Zn_6/SiO2(101) (α-cristobalite, 2.4 OSiMe3 nm⁻², 2.4 OH nm⁻²) (without surface reaction) was studied in HSE06+D3(BJ)//r²SCAN+rVV10 (remark: the same calculation in r2SCAN+rVV10 missed its lab check; may include a change of the surface itself; an atom lies within the surface; the flat form isn't level), where its heaped or upright form energy, taken relative to the flat-lying form equals -0.56 eV. Within r²SCAN on PBEsol geometries, carbon interstitial at an edge dislocation with Burgers vector b = 1/2⟨111⟩ in Nb (No. 229) (Burgers vector b = 1/2⟨111⟩, ξ = ⟨112⟩, glide on (110), linear defect density of 1 per 8.0 Å) (remark: this method missed its lab check in other metals) is found to have a defect–dislocation binding energy, positive for attraction of 0.34 eV. N_O near the SiO2/Al0.25Ga0.75N polar-face interfaces (1.2 Å into the amorphous SiO2 from interface 2, the N face, (000-1), of Al0.25Ga0.75N against SiO2, at a site bonded to 2 Si, Fermi level at the VBM of Al0.25Ga0.75N, against N2 molecules and O2 molecules) was studied in r2SCAN (remark: one site in one model; not checked against measurements), where its E_form(q = 0) equals 4.18 eV and its E_form(q = -1) equals 5.55 eV. Within G0W0@ωB97X-D3(BJ)//ωB97X-D3(BJ), gaseous TaF5(C2H4) (name: (ethylene)pentafluorotantalum) (remark: not checked against measurements) is found to have an electron binding energy of occupied level 1, numbered downward from the highest with degenerate levels taken together of 12.1 eV, an electron binding energy of occupied level 2, numbered downward from the highest with degenerate levels taken together of 14.3 eV, an electron binding energy of occupied level 3, numbered downward from the highest with degenerate levels taken together of 14.4 eV, an electron binding energy of occupied level 4, numbered downward from the highest with degenerate levels taken together of 15.1 eV, an electron binding energy of occupied level 5, numbered downward from the highest with degenerate levels taken together of 15.6 eV and an electron binding energy of occupied level 6, numbered downward from the highest with degenerate levels taken together of 15.6 eV. the reaction Sc(Me-amd)Cp2* → Sc(Me-amd)(Cp)* + (Cp)* on Al/Sc-terminated Al3Sc(111) precovered with 2.0 (Cp) per nm² (2.03 nm² cell, Me-amd: N,N'-dimethylacetamidinate) was studied in r²SCAN+rVV10//rev-vdW-DF2 (remark: the same calculation in rev-vdW-DF2 missed its lab check on clean surfaces' barriers; the path may rise further; any barrier to entering the layer is left out; only an estimate, as no saddle converged), where its transition-state energy referenced to the vapour-phase reactant equals -0.29 eV. Within HSE06-D3//r²SCAN+rVV10, CF2/F-covered GaN(0001), 3 F per 4 top Ga (molecular adsorption, coverage 0.95 nm⁻²) (remark: not checked against measurements; the slab has an unscreened polarization field; a bond of the surface opens) is found to have a binding energy to the surface (negative if bound) of -1.88 eV. Within LAK on r²SCAN geometries, a Zn atom (bonded to 4 O; 4.00 Å from the defect) at an O vacancy holding one H (charge +1; as H on metal; the missing O was bonded to 3 In and 1 Zn; nearest metals Zn at 1.9 Å, In at 2.1 Å, In at 2.2 Å, In at 2.8 Å and Zn at 3.0 Å) in amorphous In-Ga-Zn-O (In:Ga:Zn = 5:1:3) (remark: such values missed their lab check; a learned potential made the glass) is found to have a ⁶⁷Zn quadrupolar coupling constant C_Q of 33.2 MHz. Within rev-vdW-DF2, an ordered monolayer of the thiol C11H24OS (R-SH → RS* + H*, R = 11-hydroxyundecyl, H* on a surface anion) on clean rutile SnO2(110) (coverage 4.66 molecules nm⁻², 2 per surface cell) (remark: this kind of calculation missed its lab check; sensitive to the slab's thickness; such changes were mostly too negative; may be far off, as the layer closes the slab's gap) is found to have a Φ_coated − Φ_uncoated (step in E_vac at zero band bending) of -1.84 eV. An O monovacancy adjacent to an Al atom occupying a La lattice site in hexagonal La2O3 (No. 164) (charge -1, spin 1/2, on the O site with 4 La at a mean 2.39 Å, about Cs symmetry, nucleus: La with 6 O at 2.38 to 2.84 Å, with the most spin, mean of 2 alike) was studied in PBEsol on HSE06 geometries (remark: hardly checked against measurements for such a metal; the orbital term is left out, and may be large; the isotropic part lacks core polarization), where its ¹³⁹La isotropic hyperfine coupling constant equals 72.4 MHz and its ¹³⁹La dipolar hyperfine term A_dip (A∥ = A_iso + 2A_dip) equals 13.3 MHz. A N atom occupying an As lattice site adjacent to Ga on the As site in zincblende AsGa (No. 216) (charge -2, atom: N with 4 Ga at 2.03 to 2.12 Å, part of the defect) was studied in r2SCAN, where its ground-state q_Bader(N) equals -1.35 e. Within ωB97M-V/C-PCM//B3LYP-D4, the aqueous cleavage of the Sn-N bond of SnF3-NHSn(OH)3 (a cluster model of the oxidised surface of a nitride of Sn) by HF (3 further explicit waters, etchant at 1 mol/L, a path on which the metal first binds the new group) (remark: this method missed its lab check; includes the metal's uptake of water; the metal may hold too few waters; forms with a further bridge, which can be much lower, were left out) is found to have a reactant-complex free energy at 25 °C, referenced to the free reactants of -161.6 kJ/mol, a free energy of activation from the separated reactants to the first transition state at 25 °C (Sn–F bond formation with 2 hydrogen transfers) of -89.2 kJ/mol, a free energy at 25 °C of the intermediate with the bond unbroken and a new non-aqua ligand on the metal centre, relative to the isolated reactants of -202.4 kJ/mol and a G_rel of the product complex (25 °C, reference: infinitely separated reactants) of -212.0 kJ/mol. Within binary-encounter-Bethe (BEB) theory on G0W0 levels//ωB97X-D3(BJ), gaseous GaCl3(CO) (name: carbonyltrichlorogallium) (remark: not checked against measurements) is found to have a total electron-impact ionization cross section at 100 eV of 14.7 Å², a total electron-impact ionization cross section at 200 eV of 11.9 Å², a total electron-impact ionization cross section at 500 eV of 7.27 Å² and a total electron-impact ionization cross section at 1000 eV of 4.51 Å².